Calculated properties

- Ga4 N1 P3 in P4̄3m, cubic: r²SCAN (remark: doubtful: it includes the strain energy of another functional's geometry) alloy formation enthalpy from the F4̄3m parent compounds GaP and GaN 165.5 meV/atom